Simulation summary

TiAl₃ (space group I4/mmm), interstitial P diffusion, on the way P takes a site of Al and pushes that atom out, in the slowest direction, within the (001) plane by PBEsol + harmonic transition-state theory on rescaled r2SCAN geometries and vibrations (remark: not checked against measurements; most of the impurity would be trapped at vacancies, so a measured diffusivity would be lower) => log10 of the diffusivity in m²/s (100 °C) -23.6, log10 of the diffusivity in m²/s (400 °C) -15.7, log10 of the diffusivity in m²/s (800 °C) -12.0, activation energy of diffusion (Arrhenius slope at 400 °C) 1.33 eV, log10 of the diffusion prefactor D0 in m²/s (400 °C) -5.8
added fluorine atom in amorphous Ta₅₀Si₂₀N₃₀, mean over cells, no tunneling by PBEsol + harmonic transition-state theory on rescaled r2SCAN geometries and vibrations (remark: not checked against measurements; a most stable site has a host atom moved to another place, and a lower one may have been missed; the glass itself settled at a site, which makes this unsure; for H in metallic glasses such barriers are mostly above the measured ones; a learned potential made the glass; may be off by several orders of magnitude) => log10 of the diffusivity in m²/s (25 °C) -49.5, log10 of the diffusivity in m²/s (100 °C) -40.9, log10 of the diffusivity in m²/s (400 °C) -25.7
PtAl₂ (space group Fm-3m), interstitial N diffusion by PBEsol + harmonic transition-state theory on rescaled r2SCAN geometries and vibrations (remark: not checked against measurements; the lowest interstitial has a host atom off its site, which may take a high barrier to reach; in the undisturbed crystal it would dissolve less, bind to vacancies much more strongly and perhaps move faster) => log10 of the diffusivity in m²/s (100 °C) -25.0, log10 of the diffusivity in m²/s (400 °C) -17.0, log10 of the diffusivity in m²/s (800 °C) -13.3, activation energy of diffusion (Arrhenius slope at 400 °C) 1.33 eV, log10 of the diffusion prefactor D0 in m²/s (400 °C) -7.0
Nb₄N₃ (space group I4/mmm), interstitial H diffusion, no tunneling, in the fastest direction, within the (001) plane by r2SCAN + harmonic transition-state theory (remark: not checked against measurements; a lower path may have been missed) => log10 of the diffusivity in m²/s (100 °C) -51.3, log10 of the diffusivity in m²/s (400 °C) -30.6, log10 of the diffusivity in m²/s (800 °C) -21.0, activation energy of diffusion (Arrhenius slope at 400 °C) 3.44 eV, log10 of the diffusion prefactor D0 in m²/s (400 °C) -4.9
Ta2C (space group P-3m1), B migration by the interstitial mechanism, in the slowest direction, along [001] by PBEsol + harmonic transition-state theory on rescaled r2SCAN geometries and vibrations (remark: not checked against measurements; one saddle of the network is mostly a move of host atoms, with an assumed prefactor; a lower path may have been missed) => log10 of the diffusivity in m²/s (100 °C) -59.3, log10 of the diffusivity in m²/s (400 °C) -35.5, log10 of the diffusivity in m²/s (800 °C) -24.5, activation energy of diffusion (Arrhenius slope at 400 °C) 3.94 eV, log10 of the diffusion prefactor D0 in m²/s (400 °C) -6.0
HfB₂ (space group P6/mmm), interstitial F diffusion, in the fastest direction, within the (001) plane by r2SCAN+rVV10 + harmonic transition-state theory on rescaled r2SCAN geometries and vibrations (remark: not checked against measurements; most of the impurity would be trapped at vacancies, so a measured diffusivity would be lower) => log10 of the diffusivity in m²/s (100 °C) -25.9, log10 of the diffusivity in m²/s (400 °C) -17.0, log10 of the diffusivity in m²/s (800 °C) -12.9, activation energy of diffusion (Arrhenius slope at 400 °C) 1.48 eV, log10 of the diffusion prefactor D0 in m²/s (400 °C) -6.0
NbC (space group Fm-3m), interstitial B diffusion by RPBE + harmonic transition-state theory on rescaled r2SCAN geometries and vibrations (remark: not checked against measurements; most of the impurity would be trapped at vacancies, so a measured diffusivity would be lower) => log10 of the diffusivity in m²/s (100 °C) -24.2, log10 of the diffusivity in m²/s (400 °C) -16.5, log10 of the diffusivity in m²/s (800 °C) -12.9, activation energy of diffusion (Arrhenius slope at 400 °C) 1.28 eV, log10 of the diffusion prefactor D0 in m²/s (400 °C) -6.9
an extra B atom in amorphous Ta36Si14N50, mean over cells, no tunneling by r2SCAN + harmonic transition-state theory (remark: not checked against measurements; the glass itself settled at a site, which makes this unsure; the glass itself settled at a saddle, which makes this unsure; a most stable site has a host atom moved to another place, and a lower one may have been missed; for H in metallic glasses such barriers are mostly above the measured ones; a learned potential made the glass; may be off by several orders of magnitude) => log10 of the diffusivity in m²/s (25 °C) -53.1, log10 of the diffusivity in m²/s (100 °C) -43.8, log10 of the diffusivity in m²/s (400 °C) -27.2
VSi₂ (space group P6₂22), interstitial N diffusion, in the fastest direction, within the (001) plane by r2SCAN + harmonic transition-state theory (remark: not checked against measurements) => log10 of the diffusivity in m²/s (100 °C) -17.4, log10 of the diffusivity in m²/s (400 °C) -12.6, log10 of the diffusivity in m²/s (800 °C) -10.3, activation energy of diffusion (Arrhenius slope at 400 °C) 0.80 eV, log10 of the diffusion prefactor D0 in m²/s (400 °C) -6.6
added fluorine atom in amorphous Ru₇₀Ta₃₀, mean over cells, no tunneling by RPBE + harmonic transition-state theory on rescaled r2SCAN geometries and vibrations (remark: not checked against measurements; the glass itself settled at a site, which makes this unsure; a most stable site has a host atom moved to another place, and a lower one may have been missed; an unconverged hop may be higher; for H in metallic glasses such barriers are mostly above the measured ones; a learned potential made the glass; may be off by several orders of magnitude) => log10 of the diffusivity in m²/s (25 °C) -38.1, log10 of the diffusivity in m²/s (100 °C) -31.8, log10 of the diffusivity in m²/s (400 °C) -20.6
Mo₂C (space group Pbcn), interstitial O diffusion, in the slowest direction, along [100] by r2SCAN + harmonic transition-state theory (remark: not checked against measurements; the lowest interstitial has a host atom off its site, which may take a high barrier to reach; in the undisturbed crystal it would dissolve less, bind to vacancies more strongly and perhaps move faster; most of the impurity would be trapped at vacancies, so a measured diffusivity would be lower; reaching this path from the most stable site may cost more) => log10 of the diffusivity in m²/s (100 °C) -33.3, log10 of the diffusivity in m²/s (400 °C) -21.2, log10 of the diffusivity in m²/s (800 °C) -15.6, activation energy of diffusion (Arrhenius slope at 400 °C) 2.00 eV, log10 of the diffusion prefactor D0 in m²/s (400 °C) -6.2
Ni3Al (space group Pm-3m), S migration by the interstitial mechanism by RPBE + harmonic transition-state theory on rescaled r2SCAN geometries and vibrations (remark: not checked against measurements; run without spin, though r2SCAN would give the crystal moments; most of the impurity would be trapped at vacancies, so a measured diffusivity would be lower) => log10 of the diffusivity in m²/s (100 °C) -26.7, log10 of the diffusivity in m²/s (400 °C) -17.1, log10 of the diffusivity in m²/s (800 °C) -12.6, activation energy of diffusion (Arrhenius slope at 400 °C) 1.60 eV, log10 of the diffusion prefactor D0 in m²/s (400 °C) -5.1
Zr (space group P6₃/mmc), interstitial F diffusion, in the fastest direction, nearly isotropic by RPBE + harmonic transition-state theory on rescaled r2SCAN geometries and vibrations (remark: not checked against measurements) => log10 of the diffusivity in m²/s (100 °C) -20.7, log10 of the diffusivity in m²/s (400 °C) -14.3, log10 of the diffusivity in m²/s (800 °C) -11.3, activation energy of diffusion (Arrhenius slope at 400 °C) 1.07 eV, log10 of the diffusion prefactor D0 in m²/s (400 °C) -6.3
added oxygen atom in amorphous Ni₅₅W₄₅, mean over cells, no tunneling by RPBE + harmonic transition-state theory on rescaled r2SCAN geometries and vibrations (remark: not checked against measurements; the glass itself settled at a site, which makes this unsure; a cell of the glass isn't fully settled; the settled glass's own saddles weren't calculated, which makes the barrier unsure; a most stable site has a host atom moved to another place, and a lower one may have been missed; for H in metallic glasses such barriers are mostly above the measured ones; a learned potential made the glass; may be off by several orders of magnitude) => log10 of the diffusivity in m²/s (25 °C) -37.8, log10 of the diffusivity in m²/s (100 °C) -31.6, log10 of the diffusivity in m²/s (400 °C) -20.6
NbB₂ (space group P6/mmm), interstitial Cl diffusion, in the fastest direction, along [001] by r2SCAN + harmonic transition-state theory (remark: not checked against measurements; the real crystal is probably full of vacancies, unlike this ideal one; the small cell strains the interstitial, raising its energy; the small cell strains the saddle, raising its energy; most of the impurity would be trapped at vacancies, so a measured diffusivity would be lower) => log10 of the diffusivity in m²/s (100 °C) -16.6, log10 of the diffusivity in m²/s (400 °C) -12.1, log10 of the diffusivity in m²/s (800 °C) -10.0, activation energy of diffusion (Arrhenius slope at 400 °C) 0.75 eV, log10 of the diffusion prefactor D0 in m²/s (400 °C) -6.5
Ti₂N (space group P4₂/mnm), interstitial I diffusion, in the fastest direction, along [001] by PBEsol + harmonic transition-state theory on rescaled r2SCAN geometries and vibrations (remark: not checked against measurements; the lowest interstitial has a host atom off its site, which may take a high barrier to reach; in the undisturbed crystal it would dissolve less, bind to vacancies more strongly and perhaps move faster; the small cell strains the interstitial, raising its energy; the small cell strains the saddle, raising its energy; one saddle of the network is mostly a move of host atoms, with an assumed prefactor; most of the impurity would be trapped at vacancies, so a measured diffusivity would be lower; reaching this path from the most stable site may cost more) => log10 of the diffusivity in m²/s (100 °C) -14.2, log10 of the diffusivity in m²/s (400 °C) -11.3, log10 of the diffusivity in m²/s (800 °C) -9.9, activation energy of diffusion (Arrhenius slope at 400 °C) 0.48 eV, log10 of the diffusion prefactor D0 in m²/s (400 °C) -7.7
TaN (space group P-62m), H migration by the interstitial mechanism, no tunneling, in the slowest direction, within the (001) plane by r2SCAN+rVV10 + harmonic transition-state theory on rescaled r2SCAN geometries and vibrations (remark: not checked against measurements) => log10 of the diffusivity in m²/s (100 °C) -48.4, log10 of the diffusivity in m²/s (400 °C) -29.2, log10 of the diffusivity in m²/s (800 °C) -20.3, log10 of the diffusion prefactor D0 in m²/s (400 °C) -5.3
an extra Cl atom in amorphous TaC, mean over cells, no tunneling by RPBE + harmonic transition-state theory on rescaled r2SCAN geometries and vibrations (remark: not checked against measurements; a site's energy may be too low, if the glass itself settled; a most stable site has a host atom moved to another place, and a lower one may have been missed; an unconverged hop may be higher; mostly host atoms move at a saddle, so the prefactor is poor; leaves out a cell with no converged saddle; for H in metallic glasses such barriers are mostly above the measured ones; a learned potential made the glass; may be off by several orders of magnitude) => log10 of the diffusivity in m²/s (25 °C) -70.5, log10 of the diffusivity in m²/s (100 °C) -57.8, log10 of the diffusivity in m²/s (400 °C) -35.3
Ti2AlN (space group P63/mmc), O migration by the interstitial mechanism, in the slowest direction, along [001] by r2SCAN + harmonic transition-state theory (remark: not checked against measurements; one saddle of the network is mostly a move of host atoms, with an assumed prefactor) => log10 of the diffusivity in m²/s (100 °C) -80.9, log10 of the diffusivity in m²/s (400 °C) -47.2, log10 of the diffusivity in m²/s (800 °C) -31.6, activation energy of diffusion (Arrhenius slope at 400 °C) 5.60 eV, log10 of the diffusion prefactor D0 in m²/s (400 °C) -5.3
WC (space group P-6m2), He migration by the interstitial mechanism, in the slowest direction, within the (001) plane by r2SCAN+rVV10 + harmonic transition-state theory on rescaled r2SCAN geometries and vibrations (remark: not checked against measurements) => log10 of the diffusivity in m²/s (100 °C) -34.2, log10 of the diffusivity in m²/s (400 °C) -21.8, log10 of the diffusivity in m²/s (800 °C) -16.0, activation energy of diffusion (Arrhenius slope at 400 °C) 2.06 eV, log10 of the diffusion prefactor D0 in m²/s (400 °C) -6.4
Ni₂Al₃ (space group P-3m1), interstitial C diffusion, in the slowest direction, along [001] by r2SCAN+rVV10 + harmonic transition-state theory on rescaled r2SCAN geometries and vibrations (remark: not checked against measurements) => log10 of the diffusivity in m²/s (100 °C) -18.8, log10 of the diffusivity in m²/s (400 °C) -13.4, log10 of the diffusivity in m²/s (800 °C) -10.9, log10 of the diffusion prefactor D0 in m²/s (400 °C) -6.6
VC (space group Fm-3m), interstitial B diffusion by PBEsol + harmonic transition-state theory on rescaled r2SCAN geometries and vibrations (remark: not checked against measurements; run without spin, though r2SCAN would give the crystal moments; most of the impurity would be trapped at vacancies, so a measured diffusivity would be lower) => log10 of the diffusivity in m²/s (100 °C) -40.5, log10 of the diffusivity in m²/s (400 °C) -25.3, log10 of the diffusivity in m²/s (800 °C) -18.2, activation energy of diffusion (Arrhenius slope at 400 °C) 2.53 eV, log10 of the diffusion prefactor D0 in m²/s (400 °C) -6.4
ZrB₂ (space group P6/mmm), interstitial Cl diffusion, in the slowest direction, within the (001) plane by r2SCAN + harmonic transition-state theory (remark: not checked against measurements; most of the impurity would be trapped at vacancies, so a measured diffusivity would be lower) => log10 of the diffusivity in m²/s (100 °C) -22.4, log10 of the diffusivity in m²/s (400 °C) -15.5, log10 of the diffusivity in m²/s (800 °C) -12.3, activation energy of diffusion (Arrhenius slope at 400 °C) 1.15 eV, log10 of the diffusion prefactor D0 in m²/s (400 °C) -7.0
Re (space group P6₃/mmc), interstitial O diffusion, in the fastest direction, along [001] by r2SCAN + harmonic transition-state theory (remark: this method missed its lab check on diffusivities; reaching this path from the most stable site may cost more) => log10 of the diffusivity in m²/s (100 °C) -23.0, log10 of the diffusivity in m²/s (400 °C) -15.6, log10 of the diffusivity in m²/s (800 °C) -12.2, activation energy of diffusion (Arrhenius slope at 400 °C) 1.23 eV, log10 of the diffusion prefactor D0 in m²/s (400 °C) -6.4